Ni₃V₅Te₈ (#6)
functional: r2SCAN+rVV10
remark: the magnetic order is undecided
largest atomic moment: 1.84 μB
magnetisation: 0.03 T
size of the spin polarisation at Fermi level: 40 %
lead of parallel spins over the best other order: -21 meV per magnetic atom

MnNi2 (I4/mmm)
functional: r2SCAN
largest atomic moment: 3.53 μB
magnetisation: 0.00 T
size of the spin polarisation at Fermi level: 0.00 %
lead of parallel spins over the best other order: -29 meV per magnetic atom

LiLa₂In₃ (#69)
functional: r2SCAN
largest atomic moment: 0.14 μB
magnetisation: 0.04 T
size of the spin polarisation at Fermi level: 13 %
lead of parallel spins over the best other order: 11 meV per magnetic atom

V5O8 (Cc)
functional: r2SCAN+U
largest atomic moment: 1.54 μB
magnetisation: 0.76 T
lead of parallel spins over the best other order: 3 meV per magnetic atom

Ru₂WO₆ (#14)
functional: r2SCAN
largest atomic moment: 0.40 μB
magnetisation: 0.00 T
lead of parallel spins over the best other order: -16 meV per magnetic atom

V₃NiSb₅ (#164)
functional: r2SCAN+rVV10
remark: the magnetic order is undecided
largest atomic moment: 2.16 μB
magnetisation: 0.11 T
size of the spin polarisation at Fermi level: 31 %

YMn2Cm2O4NCl2 (P-4m2)
functional: r2SCAN
largest atomic moment: 6.18 μB
magnetisation: 0.00 T
lead of parallel spins over the best other order: -180 meV per magnetic atom

Au₂CmBr₅ (#59)
functional: r2SCAN+rVV10
largest atomic moment: 6.73 μB
magnetisation: 0.00 T
lead of parallel spins over the best other order: -4 meV per magnetic atom

Sr₂Ru₃O₉ (#197)
functional: r2SCAN
largest atomic moment: 0.77 μB
magnetisation: 0.00 T
size of the spin polarisation at Fermi level: 0.00 %
lead of parallel spins over the best other order: -67 meV per magnetic atom

Mg₃VN₂Se₂ (#11)
functional: r2SCAN+rVV10
largest atomic moment: 0.54 μB
magnetisation: 0.00 T

La₉Co₂Bi₉ (#139)
functional: r2SCAN
remark: the magnetic order is undecided
largest atomic moment: 1.74 μB
magnetisation: 0.00 T
size of the spin polarisation at Fermi level: 0.00 %
lead of parallel spins over the best other order: -2 meV per magnetic atom

BiScIrO6 (P2)
functional: r2SCAN+rVV10
largest atomic moment: 0.68 μB
magnetisation: 0.00 T
size of the spin polarisation at Fermi level: 0.00 %
lead of parallel spins over the best other order: -11 meV per magnetic atom

NiPdF4 (P21/c)
functional: r2SCAN+U
largest atomic moment: 1.73 μB
magnetisation: 0.00 T
lead of parallel spins over the best other order: -45 meV per magnetic atom

BiRuF₇ (#1)
functional: r2SCAN+rVV10
largest atomic moment: 1.09 μB
magnetisation: 0.00 T
lead of parallel spins over the best other order: -4 meV per magnetic atom

HfTi₄Cu₈Al₃ (#221)
functional: PBEsol
largest atomic moment: 0.24 μB
magnetisation: 0.07 T
size of the spin polarisation at Fermi level: 6 %

CuO (P42/mmc)
functional: r2SCAN+U+rVV10
largest atomic moment: 0.64 μB
magnetisation: 0.00 T
lead of parallel spins over the best other order: -25 meV per magnetic atom
experimental value: CuO (C2/c): ordered moment = 0.6 μB (for Cu, approximate)